When a two-dimensional crystal of InSe₃ (P1) (2-layer) is calculated with r²SCAN+D3(BJ) (remark: doubtful), the ionization energy is 5.01 eV.
When the VKCl₆(110) surface (F4̄3m) (13.6 Å thick) is calculated with DFT (PBEsol), the ionization energy is 7.23 eV.
We ran r2SCAN meta-GGA on a sheet of WO2Cl2 (Cc) (1 layer) and found that its ionization energy is 8.39 eV.
When the BaO₆Cl₂(010) surface (Fdd2) (13.3 Å thick) is calculated with r²SCAN+rVV10, the ionization energy is 7.40 eV.
We ran r²SCAN+SOC on the (100) surface of Sr3AsBi (Pmmn) (4.8 Å film) and found that its ionization energy is 2.80 eV.
We ran HSE06 hybrid DFT on a (100)-oriented film of SnPb₂S₃ (t_film ≈ 8 Å, surface ∥ parent {110}_cubic) and found that its ionization energy is 4.85 eV.
When a two-dimensional crystal of VZrHfS₆ (Cm) (2-layer) is calculated with r²SCAN+D3(BJ)-ATM, the ionization energy is 6.33 eV.
When the Pb₆Se₅Te(101̄0) surface (P3̄m1) (11.3 Å thick) is calculated with rSCAN, the ionization energy is 5.06 eV.
We ran DFT-LDA on the (010) surface of SrSbO2Cl (P21/m) (8.3 Å film) and found that its ionization energy is 5.74 eV.
When the VK₂Br₆(001) surface (C2/m) (5.9 Å thick) is calculated with r²SCAN+D3(BJ)-ATM, the ionization energy is 6.25 eV.
We ran DFT (PBEsol) on the SrHN(110) surface (I4mm) (10.6 Å thick) (remark: doubtful: the cell isn't fully relaxed) and found that its ionization energy is 2.41 eV.
We ran r2SCAN meta-GGA on the (11-20) surface of YInSe2 (R3m) (6.1 Å film) and found that its ionization energy is 4.53 eV.
When a (100)-oriented film of AgMgRbTe₂ (thickness ~9 Å, Se replacing the outermost Te atoms) is calculated with HSE06 hybrid DFT, the ionization energy is 4.50 eV.
When the (010) surface of PbSO3 (P21/m) (8.0 Å film) is calculated with r2SCAN meta-GGA, the ionization energy is 6.21 eV.
We ran BEEF-vdW on the Mg₅CaP₄(112̄0) surface (P3̄m1) (4.2 Å thick) and found that its ionization energy is 4.72 eV.
When a (001) film of CsAuTe (about 14 Å thick, with Na for the outermost Cs) is calculated with r2SCAN meta-GGA, the ionization energy is 4.63 eV.
When a two-dimensional crystal of NiS₂ (P2₁/c) (2-layer) is calculated with HSE06 hybrid DFT, the ionization energy is 5.94 eV.
We ran r2SCAN meta-GGA on the SnPb₄SSe₄(100) surface (I4/m) (4.8 Å thick) and found that its ionization energy is 4.54 eV.
When the (010) surface of K2PbSeTe (P21/m) (9.0 Å film) is calculated with TASK, the ionization energy is 3.74 eV.
When the HgAs₂(112̄0) surface (P3̄m1) (7.4 Å thick) is calculated with HSE06 hybrid DFT, the ionization energy is 4.85 eV.
When a (112̄0)-oriented film of BiZnFr (thickness: approx. 9 Å) is calculated with r2SCAN meta-GGA, the ionization energy is 3.39 eV.
We ran WC on the AlGa₃P₃As(010) surface (Pmm2) (9.7 Å thick) and found that its ionization energy is 5.23 eV.
When a two-dimensional crystal of CdAg₂P₂S₆ is calculated with DFT (PBEsol), the ionization energy is 6.02 eV.
When the GaCsP(100) surface (Immm) (7.7 Å thick) is calculated with HSE06 hybrid DFT, the ionization energy is 3.88 eV.